First-principles data

## Mo (#229), bound vacancy–oxygen pair, equilibrium vacancies, 1 bar H₂O + 1 bar H₂, compound formation excluded
PBEsol on rescaled r2SCAN geometries results
remark: not checked against measurements
base-10 logarithm of the solid solubility of oxygen at 100 °C in atoms per matrix atom: -34.5
base-10 logarithm of the solid solubility of oxygen at 400 °C in atoms per matrix atom: -19.6
base-10 logarithm of the solid solubility of oxygen at 800 °C in atoms per matrix atom: -12.6